Computed values

h-BN (space group No. 194), B on the N site complexed with an Al atom occupying a B lattice site, at the measured lattice, charge -1, spin 1/2, about Cs symmetry, nucleus: B with 3 N at 1.53 to 1.59 Å and 1 B at 1.82 Å, 1.82 Å from the atom with the most spin by HSE -> boron-11 quadrupole coupling constant (QCC) 0.69 MHz, asymmetry parameter η 0.25, atomic spin population (Voronoi partitioning) 0.005 electrons, integrated s spin density inside the atomic PAW sphere -0.003 electrons, p contribution to the site's PAW-sphere spin magnetisation -0.006 electrons